Relaxed structures from a DFT study of CH3C(CH2)NH adsorbed on Hf/N-terminated HfN(100)

They can include metastable forms and reference structures, such as a clean host or a free molecule. Learned potentials proposed many of the starting structures, and made any amorphous part.

A slab (C3H6Hf40N41), relaxed in rev-vdW-DF2 with the first 40 atoms held:
90
Lattice="10.1277 0 0 0 10.1277 0 0 0 25" pbc="T T F"
N 0.01 0 6
Hf 5.074 0 6
N 3.048 1.013 6
Hf 8.112 1.013 6
Hf 1.023 2.026 6
N 6.087 2.026 6
Hf 4.061 3.038 6
N 9.125 3.038 6
N 2.035 4.051 6
Hf 7.099 4.051 6
Hf 0.01 5.064 6
N 5.074 5.064 6
Hf 3.048 6.077 6
N 8.112 6.077 6
N 1.023 7.089 6
Hf 6.087 7.089 6
N 4.061 8.102 6
Hf 9.125 8.102 6
Hf 2.035 9.115 6
N 7.099 9.115 6
Hf 0.01 0 8.265
N 5.074 0 8.265
Hf 3.048 1.013 8.265
N 8.112 1.013 8.265
N 1.023 2.026 8.265
Hf 6.087 2.026 8.265
N 4.061 3.038 8.265
Hf 9.125 3.038 8.265
Hf 2.035 4.051 8.265
N 7.099 4.051 8.265
N 0.01 5.064 8.265
Hf 5.074 5.064 8.265
N 3.048 6.077 8.265
Hf 8.112 6.077 8.265
Hf 1.023 7.089 8.265
N 6.087 7.089 8.265
Hf 4.061 8.102 8.265
N 9.125 8.102 8.265
N 2.035 9.115 8.265
Hf 7.099 9.115 8.265
Hf 5.084 0.015 10.532
Hf 8.095 1.02 10.534
Hf 1.024 2.022 10.526
Hf 4.088 3.043 10.53
Hf 7.074 4.044 10.523
Hf 0.011 5.067 10.528
Hf 3.064 6.067 10.534
Hf 6.077 7.077 10.534
Hf 9.125 8.109 10.526
Hf 2.035 9.109 10.527
N 0.005 0.004 10.556
N 3.052 1.017 10.559
N 6.088 2.027 10.575
N 9.117 3.042 10.556
N 2.044 4.046 10.555
N 5.073 5.061 10.571
N 8.108 6.071 10.557
N 1.028 7.087 10.552
N 4.064 8.106 10.559
N 7.096 9.113 10.559
Hf 3.035 1.006 12.708
Hf 9.133 3.039 12.703
Hf 2.027 4.052 12.702
Hf 8.124 6.085 12.704
Hf 1.022 7.088 12.71
Hf 4.058 8.102 12.713
Hf 7.102 9.111 12.712
Hf 0.011 10.126 12.713
N 8.114 1.013 12.846
N 1.023 2.023 12.849
N 4.043 3.026 12.784
N 7.121 4.069 12.76
Hf 5.088 5.072 12.842
N 3.045 6.073 12.85
N 5.067 10.124 12.845
Hf 6.072 2.021 12.877
N 0.007 5.064 12.855
N 6.093 7.092 12.853
N 9.126 8.106 12.852
N 2.036 9.111 12.853
N 6.254 2.444 15.079
H 4.081 4.04 15.105
C 5.041 4.536 15.287
H 7.074 1.974 15.479
C 6.122 3.678 15.587
H 8.199 4.164 15.907
H 4.972 5.448 15.887
C 7.241 4.196 16.458
H 7.064 5.224 16.798
H 7.357 3.552 17.344

A slab (C3H6Hf40N41), relaxed in rev-vdW-DF2 with the first 40 atoms held:
90
Lattice="10.1277 0 0 0 10.1277 0 0 0 25" pbc="T T F"
N 0.01 0 6
Hf 5.074 0 6
N 3.048 1.013 6
Hf 8.112 1.013 6
Hf 1.023 2.026 6
N 6.087 2.026 6
Hf 4.061 3.038 6
N 9.125 3.038 6
N 2.035 4.051 6
Hf 7.099 4.051 6
Hf 0.01 5.064 6
N 5.074 5.064 6
Hf 3.048 6.077 6
N 8.112 6.077 6
N 1.023 7.089 6
Hf 6.087 7.089 6
N 4.061 8.102 6
Hf 9.125 8.102 6
Hf 2.035 9.115 6
N 7.099 9.115 6
Hf 0.01 0 8.265
N 5.074 0 8.265
Hf 3.048 1.013 8.265
N 8.112 1.013 8.265
N 1.023 2.026 8.265
Hf 6.087 2.026 8.265
N 4.061 3.038 8.265
Hf 9.125 3.038 8.265
Hf 2.035 4.051 8.265
N 7.099 4.051 8.265
N 0.01 5.064 8.265
Hf 5.074 5.064 8.265
N 3.048 6.077 8.265
Hf 8.112 6.077 8.265
Hf 1.023 7.089 8.265
N 6.087 7.089 8.265
Hf 4.061 8.102 8.265
N 9.125 8.102 8.265
N 2.035 9.115 8.265
Hf 7.099 9.115 8.265
Hf 8.107 1.013 10.527
Hf 1.019 2.025 10.526
Hf 4.064 3.038 10.528
Hf 7.106 4.051 10.526
Hf 0.018 5.081 10.534
Hf 3.042 6.102 10.523
Hf 6.074 7.099 10.534
Hf 9.14 8.092 10.533
Hf 2.041 9.088 10.53
Hf 5.065 10.112 10.534
N 3.043 1.004 10.555
N 6.084 2.021 10.552
N 9.129 3.044 10.556
N 2.039 4.059 10.556
N 5.069 5.068 10.557
N 8.11 6.08 10.559
N 1.024 7.088 10.575
N 4.058 8.103 10.571
N 7.103 9.112 10.559
N 0.014 10.124 10.559
Hf 0.004 0.013 12.709
Hf 3.049 1.021 12.702
Hf 6.085 2.026 12.71
Hf 9.123 3.037 12.713
Hf 2.037 4.043 12.703
Hf 5.082 5.052 12.704
Hf 8.108 6.074 12.712
Hf 7.1 9.118 12.713
N 5.07 0.004 12.85
N 1.021 2.025 12.849
N 0.011 5.062 12.846
N 3.066 6.054 12.759
Hf 4.069 8.087 12.842
N 9.122 8.109 12.845
N 2.023 9.133 12.784
N 8.108 1.012 12.853
N 4.061 3.041 12.855
N 7.103 4.05 12.852
Hf 1.018 7.104 12.877
N 6.089 7.083 12.853
N 1.442 6.919 15.079
H 3.04 9.091 15.114
C 3.535 8.13 15.286
H 0.973 6.097 15.475
C 2.677 7.047 15.583
H 3.078 4.955 15.944
H 4.45 8.194 15.883
C 3.197 5.928 16.453
H 4.254 6.064 16.716
H 2.614 5.88 17.388

A slab (C3H6Hf40N41), relaxed in rev-vdW-DF2 with the first 40 atoms held:
90
Lattice="10.1277 0 0 0 10.1277 0 0 0 25" pbc="T T F"
N 0.01 0 6
Hf 5.074 0 6
N 3.048 1.013 6
Hf 8.112 1.013 6
Hf 1.023 2.026 6
N 6.087 2.026 6
Hf 4.061 3.038 6
N 9.125 3.038 6
N 2.035 4.051 6
Hf 7.099 4.051 6
Hf 0.01 5.064 6
N 5.074 5.064 6
Hf 3.048 6.077 6
N 8.112 6.077 6
N 1.023 7.089 6
Hf 6.087 7.089 6
N 4.061 8.102 6
Hf 9.125 8.102 6
Hf 2.035 9.115 6
N 7.099 9.115 6
Hf 0.01 0 8.265
N 5.074 0 8.265
Hf 3.048 1.013 8.265
N 8.112 1.013 8.265
N 1.023 2.026 8.265
Hf 6.087 2.026 8.265
N 4.061 3.038 8.265
Hf 9.125 3.038 8.265
Hf 2.035 4.051 8.265
N 7.099 4.051 8.265
N 0.01 5.064 8.265
Hf 5.074 5.064 8.265
N 3.048 6.077 8.265
Hf 8.112 6.077 8.265
Hf 1.023 7.089 8.265
N 6.087 7.089 8.265
Hf 4.061 8.102 8.265
N 9.125 8.102 8.265
N 2.035 9.115 8.265
Hf 7.099 9.115 8.265
Hf 5.074 0.003 10.528
Hf 8.127 1.004 10.534
Hf 1.013 2.013 10.534
Hf 4.061 3.045 10.526
Hf 7.099 4.045 10.527
Hf 0.02 5.079 10.533
Hf 3.031 6.084 10.535
Hf 6.087 7.086 10.526
Hf 9.152 8.107 10.529
Hf 2.01 9.108 10.524
N 3.043 1.007 10.557
N 6.091 2.023 10.552
N 9.127 3.042 10.559
N 2.032 4.049 10.559
N 5.068 5.067 10.556
N 8.116 6.081 10.559
N 1.023 7.091 10.575
N 4.053 8.106 10.557
N 7.107 9.11 10.555
N 0.009 10.125 10.571
Hf 3.06 1.021 12.705
Hf 6.085 2.024 12.71
Hf 9.121 3.039 12.712
Hf 2.038 4.047 12.712
Hf 5.074 5.062 12.713
Hf 8.098 6.07 12.708
Hf 4.068 8.103 12.704
Hf 7.09 9.115 12.701
Hf 0.024 0.009 12.842
N 8.108 1.009 12.849
N 0.002 5.061 12.844
N 3.049 6.077 12.847
N 6.087 7.087 12.849
N 9.106 8.089 12.783
N 2.057 9.132 12.761
N 5.07 0 12.854
N 1.028 2.028 12.854
N 4.062 3.042 12.853
N 7.099 4.047 12.853
Hf 1.008 7.085 12.878
N 1.181 7.508 15.081
H 9.135 9.103 15.096
C 10.093 9.599 15.284
H 1.997 7.034 15.487
C 1.043 8.738 15.593
H 10.021 0.381 15.885
H 3.127 9.124 16.011
C 2.142 9.249 16.493
H 2.007 0.178 16.757
H 2.158 8.663 17.427

A slab (C3H6Hf40N41), relaxed in rev-vdW-DF2 with the first 40 atoms held:
90
Lattice="10.1277 0 0 0 10.1277 0 0 0 25" pbc="T T F"
N 0.01 0 6
Hf 5.074 0 6
N 3.048 1.013 6
Hf 8.112 1.013 6
Hf 1.023 2.026 6
N 6.087 2.026 6
Hf 4.061 3.038 6
N 9.125 3.038 6
N 2.035 4.051 6
Hf 7.099 4.051 6
Hf 0.01 5.064 6
N 5.074 5.064 6
Hf 3.048 6.077 6
N 8.112 6.077 6
N 1.023 7.089 6
Hf 6.087 7.089 6
N 4.061 8.102 6
Hf 9.125 8.102 6
Hf 2.035 9.115 6
N 7.099 9.115 6
Hf 0.01 0 8.265
N 5.074 0 8.265
Hf 3.048 1.013 8.265
N 8.112 1.013 8.265
N 1.023 2.026 8.265
Hf 6.087 2.026 8.265
N 4.061 3.038 8.265
Hf 9.125 3.038 8.265
Hf 2.035 4.051 8.265
N 7.099 4.051 8.265
N 0.01 5.064 8.265
Hf 5.074 5.064 8.265
N 3.048 6.077 8.265
Hf 8.112 6.077 8.265
Hf 1.023 7.089 8.265
N 6.087 7.089 8.265
Hf 4.061 8.102 8.265
N 9.125 8.102 8.265
N 2.035 9.115 8.265
Hf 7.099 9.115 8.265
Hf 8.102 0.998 10.535
Hf 1.022 2.029 10.527
Hf 4.063 3.034 10.527
Hf 7.111 4.065 10.534
Hf 10.124 5.072 10.53
Hf 3.049 6.075 10.528
N 1.016 7.093 10.55
Hf 6.109 7.094 10.528
Hf 9.099 8.092 10.528
Hf 2.035 9.117 10.526
Hf 5.089 10.12 10.536
N 3.052 1.01 10.553
N 6.089 2.03 10.56
N 9.123 3.034 10.557
N 2.031 4.053 10.552
N 5.08 5.068 10.557
N 8.11 6.077 10.58
N 4.069 8.099 10.559
N 7.099 9.112 10.572
N 0.004 10.122 10.551
Hf 0.021 0.004 12.699
Hf 3.047 1.014 12.71
Hf 6.085 2.028 12.713
Hf 9.129 3.031 12.712
Hf 2.035 4.051 12.708
Hf 5.059 5.057 12.703
Hf 1.034 7.091 12.698
Hf 4.049 8.102 12.705
N 7.096 4.05 12.847
N 0.016 5.062 12.841
N 6.066 7.09 12.782
N 9.143 8.105 12.769
Hf 7.101 9.125 12.84
N 5.069 10.126 12.848
N 8.118 1.014 12.851
N 1.025 2.028 12.853
N 4.062 3.035 12.851
N 3.051 6.074 12.852
Hf 8.132 6.059 12.873
N 2.032 9.116 12.853
H 6.818 6.274 15.15
N 7.835 6.439 15.108
H 0.063 7.357 15.327
C 8.062 7.74 15.393
H 6.049 8.484 15.447
C 7.104 8.77 15.365
H 9.766 9.107 15.496
C 9.48 8.077 15.767
H 7.359 9.723 15.84
H 9.577 7.983 16.862
